According to r²SCAN+rVV10, the etch step *Au + *F → AuF(g) (the Au is an adatom, and takes F from the terrace) on F-covered Au(111) (0.9 F atoms per nm² on the terrace) (1.16 nm² cell) has a Au-F distance at the transition state (a bond that the reaction forms) of 2.70 Å, a Au-F distance at the transition state (a bond that the reaction breaks, shorter of two) of 2.20 Å, a Au-F distance at the transition state (a bond that the reaction breaks, longer of two) of 2.71 Å and a lower bound on the transition state's imaginary frequency of 79 cm-1.